First-principles data

Formula; Method; Result
O-to-O hopping of beryllium across Si⁴⁺ in glassy SiO₂ (model A, around site 80, ∠SiOSi = 138° and 171°); r2SCAN (VASP, relaxed, arrangements: 2, mesh: 1, repeats: 2x1x1); formation energy with respect to the atom in crystalline silicon 0.09 eV
substitutional Al dopant on the Si site with 7 Ti and 2 Si neighbours (site 11) in an amorphous Ti₀.₅₀(Si,Ge)0.50 contact layer on Si₀.₅Ge₀.₅ (sample 7); HSE06+SOC; "bulk-to-site segregation energy -0.35 eV; electron barrier height shift 0.057 eV"
Σ27(115) Cu GB with S_Cu at the small-volume site; r2SCAN (our DFT code, on a learned potential's structure, mesh ang: 32); energy of segregation per defect -0.51 eV
P substituting for Si in the film (site 19, 7 Ti and 2 Si neighbors) of the amorphous Ti₀.₅₀Si₀.₅₀/Si contact (wide sample 5); HSE06+SOC; "bulk-to-site segregation energy -0.93 eV; electron barrier height shift 0.007 eV"
O–Ge_Si–O hop of Pb at Si(001)/SiO₂ (model A, site 8, Ge at the Si⁴⁺ position, θ(Si–O–Si) = 134°, 125°); HSE06 (VASP, on relaxed structures, arrangements: 3, test path: True); migration barrier Em 0.25 eV
Σ5(310) grain boundary of Cu doped interstitially with C at site 2; PET-MAD (a learned potential); "energy of segregation per defect -0.6 eV; excess volume per unit grain boundary area 0.432 Å"
As-on-Si substitution with 3 Ti, 2 Ge and 1 Si neighbours at the a-Ti₀.₆₂(Si,Ge)0.38-on-Si₀.₅Ge₀.₅ contact (layer 1, site 1, sample 3); a tunnelling model on HSE06+SOC; log₁₀(ρc in Ω·cm²) -8.83
Ga for Si in plane 1 (site 1, with 3 Ti, 2 Ge and 1 Si as neighbours) at a contact of amorphous Ti0.62(Si,Ge)0.38 on Si0.5Ge0.5, sample 3; r2SCAN (VASP, relaxed); "bulk-to-site segregation energy -0.63 eV; electron barrier height shift -0.02 eV; volume change on adding the dopant 2.83 Å3"
O/Rh(111) after exposure to 30 L of O₂ at 200 K; the mean of r2SCAN and BEEF-vdW; "E_ads of the last O atoms -1.39 eV; average E_ads of O -1.78 eV"
Se-doped a-Ti₀.₅₀Si₀.₅₀/Si contact sample 13 (dopant on Si site 2, layer 1, coordination: 2 Ti + 3 Si); HSE06+SOC; "bulk-to-site segregation energy -1.52 eV; electron barrier height shift -0.171 eV"
Ru grain boundary on (101̄1) with its tightly packed Ru atom replaced by S; PET-MAD (a learned potential); "energy of segregation per defect -0.59 eV; excess volume per unit grain boundary area 0.828 Å"
oxygen adsorbed on +2%-strained Os(0001) with a subsurface Ir layer; HSE06 (VASP, free layers: 2, k points: 12, layers: 4); differential Ead of O (θ from 1/2 to 1 ML) -1.63 eV
fluorine diffusion along the Si²⁺-O-Si³⁺ bridge (site 11, bond angle 135°) in model C of the Si(110)/SiO₂ interface carrying a net charge of -1; HSE06; "form. energy (ref. atom in c-Si and same-charge host) -1.99 eV; net energy change on hopping -0.450 eV; migration barrier Em 1.24 eV"
Σ7 (123) boundary in rhodium with oxygen occupying interstitial position 2; HSE06 (our DFT code, on a learned potential's structure, coarse mesh); energy of segregation per defect -0.47 eV
O/Rh(1 ML)/Pt(111) (3 L O₂ dosed at 600 K); the mean of r2SCAN and BEEF-vdW; "E_ads of the last O atoms -2.51 eV; average E_ads of O -2.49 eV"
(101̄5) GB in Ru with O inserted in interstice 2; PET-MAD (a learned potential); "energy of segregation per defect -1.83 eV; excess volume per unit grain boundary area 0.368 Å"